DFT results

Task: estimate the HSE result for CaBi2SnO6 (space group R-3) (-1.5% equibiaxial strain in (0001)).
Answer: theoretical lowest direct band-gap energy E_dir 3.821 eV

Task: estimate the rev-vdW-DF2 result for Mo2S3Te (space group P3m1) (+0.5% uniaxial strain along [11-20]) (remark: doubtful: the gap is so narrow that the bands may be crossed or inverted).
Answer: theoretical lowest direct band-gap energy E_dir 0.743 eV